Computed values

PBEsol+DMFT run on FeCo2Ga in Fm-3m finished: largest lasting moment of a d shell in the paramagnet = 2.582 μB, largest instantaneous moment of a d shell = 2.787 μB